First-principles data

With rev-vdW-DF2, we obtain for AlHMe2 adsorbed on bare TiN(100) (coverage 0.86 per nm², intact) a shortest bond from adsorbate Al to surface N of 1.94 Å.